Simulation summary

When an O atom (bonded to 2 In, 1 Ga and 1 Zn at 1.85 to 2.52 Å) in amorphous In-Ga-Zn oxide (In:Ga:Zn = 2:1:3) (defect-free, quenched sample 3) is calculated with r2SCAN (remark: such values missed their lab check; a learned potential made the glass), the nuclear quadrupole coupling constant C_Q of ¹⁷O is -3.67 MHz and the quadrupolar asymmetry parameter η_Q is 0.33.